Computed values

According to rev-vdW-DF2, an ordered monolayer of the thiol C12H26S (R-SH → RS* + ½ H2, R = dodecyl) on pristine Ru(10-10) (grafting density 3.49 molecules/nm², 2 per simulation cell) has a count of tail torsion angles in the gauche state of 0 per cell, a mean number of adsorbate–substrate bonds of 2.5 per molecule and an avg. bond length, adsorbate S to substrate Ru of 2.33 angstrom.
According to r²SCAN ΔSCF on r²SCAN+rVV10 geometries, a C atom (bonded to 2 O and C, and to O of the surface) of intact adsorbed CF3COOH on bare m-ZrO2(-111) surface (adsorbed at a surface density of 0.75 × 10¹⁴ per cm²) (remark: its lab check passed, but had no case like this; at best metastable, as a reacted form is lower; a bond of the surface opens) has an EB(C 1s) (adsorbate-free surface E_vac = 0, calibrated to one experimental line) of 294.63 eV.
According to r²SCAN, Ir_i diffusion in cubic hafnium nitride in No. 225 has a Bader charge of Ir in the lowest-energy configuration of -1.64 e, a magnetic moment of the iridium atom in the minimum-energy configuration of 0 μ_B, a relaxation volume in the lowest-energy state of 28.5 Å3, a d_min(Ir-N) in the lowest-energy configuration of 1.97 angstrom and a d_min(Ir-Hf) in the lowest-energy configuration of 2.40 angstrom.
According to r²SCAN molecular dynamics, a primary knock-on silicon atom in silica (α-quartz structure, PKA coordinated by 4 O, 180-atom supercell, T = 0 K, recoil direction ~3° from [10-10] and 50° from the direction to a bonded neighbor, impact parameter 1.0 Å to the O atom 4.0 Å ahead, single trajectory at a PKA energy of 35.7 eV) has a number of O lattice sites left unoccupied of 0.00, a number of Si lattice sites left unoccupied of 0.00, a number of displaced atoms remaining (interstitial, off-site or antisite) of 5, a number of same-species replacements of 0.00 and a final PKA displacement of 1.6 angstrom.
At the PBE0-D3(BJ)/SMD//B3LYP-D4 level, NH3-mediated hydrolytic Ge–Ge scission of GeH(GeH3)(OH)-GeH3, a cluster model for germanium, in water (plus 3 explicit H2O, etchant conc. 1 M, proceeding associatively) (remark: this method missed its lab check; in ωB97M-V/SMD it lies below a neighboring minimum, so is no barrier from that side) shows a first transition-state free energy with respect to infinitely separated reactants (germanium–oxygen bond formation and hydrogen transfer, 25 °C) of 49.5 kJ mol⁻¹.
At the HISS level, V_O + N near the interface of a-Al2O3 on a-InGa3Zn2O8 (at a depth of 4.9 Å in amorphous InGa3Zn2O8 from interface 1) (remark: one site in one model; a lower structure may be missing; the defect moves or rebonds away from this site; a nearby site is lower; a lower state of another sort isn't counted; includes a wider rearrangement of the stack; its depth differs with its charge; not checked against measurements) shows a binding energy with respect to atomic N (positive = exothermic binding) at EF = EV of amorphous InGa3Zn2O8 of 7.11 eV.
At the ωB97M-V//ωB97X-D3(BJ) level, the gas-phase dissociative electron attachment e⁻ + PdMe2(PMe3) → PdMe(PMe3) + CH3⁻ (remark: not checked against measurements) shows a minimum energy thermochemically required for the reaction at 0 K of 1.84 eV.
At the rev-vdW-DF2 level, RuCl4 adsorption on the Ru/Si-terminated CsCl-type RuSi(110) surface bearing 4.1 I per nm² (simulation cell of 0.97 nm² in the surface plane) (remark: the layer rearranges into a higher form than its reference, and a lower one may exist; an adsorbed state may be short-lived) shows a nearest-neighbour Ru_ads–Si_surf distance of 2.44 angstrom, a shortest adsorbate-surface Ru-Ru bond length of 2.85 angstrom, a nearest-neighbour Cl_ads–Si_surf distance of 2.26 angstrom, a nearest-neighbour Cl_ads–Ru_surf distance of 2.40 angstrom and a longest Ru-Cl bond length in the adsorbate of 2.44 angstrom.
At the PBEsol with a finer k-mesh on r²SCAN+rVV10 geometries level, the short-circuited Ru(0001)/Pca2_1-Hf0.5Zr0.5O2(111)/Ru(0001) heterostructure (6 cation planes thick, ordered alloy, hcp Ru strained to fit the film, single domain, polarization counted from cubic fluorite, with Ga in place of all the outermost cations and 1/2 O removed for each outermost cation at its top interface, polarized toward the top interface) (remark: the same calculation in HSE06 missed its lab check; an interface reacted) shows a conduction-band offset from the electrode Fermi level (P away from the interface) of 1.60 eV, a conduction-band offset from the electrode Fermi level (P toward the interface) of 2.38 eV, a hole Schottky barrier height with polarization pointing away from the interface of 2.41 eV and a p-type Schottky barrier with polarisation pointing towards the interface of 1.63 eV.
At the rev-vdW-DF2 level, SiH2N(C(CH3)(NCH3))(CH3) adsorbate on the Ni/Si-terminated NiSi (010) facet (Miller indices for b < a < c) shows a nearest-neighbour N_ads–Si_surf distance of 1.77 angstrom, a nearest-neighbour C_ads–Si_surf distance of 2.02 angstrom, a nearest-neighbour N_ads–Ni_surf distance of 2.14 angstrom, a shortest adsorbate-surface Si-Si bond length of 2.29 angstrom, a nearest-neighbour Si_ads–Ni_surf distance of 2.35 angstrom and a nearest-neighbour H_ads–Ni_surf distance of 1.71 angstrom.
According to LDA, (In, Lu) co-doped layered hexagonal AlN with 4.17% In and 4.17% Lu on the cation sites, layers held flat (fully relaxed Al44In2Lu2N48 supercell, one special quasi-random structure) (remark: not checked against measurements) has an a-axis length of 3.318 angstrom and a lattice constant c of 4.182 angstrom.
At the ωB97M-V/SMD//B3LYP-D4 level, the second transition state in the aqueous oxidation of the Si-Si bond of Si(OH)3-SiH2F (a cluster model of silicon) by H2O2 (3 further explicit waters, etchant at 1 mol/L, multistep oxidation; at this point: 2 Si-O bonds form, Si-Si breaks, O-O breaks and H transfer) shows a Si-Si Wiberg bond order (bond to the leaving group) of 0.70, a q_IAO(central Si) of 1.49 e, an IAO charge on the leaving Si of 0.95 e and a forming-bond Si–O Wiberg index of 0.17.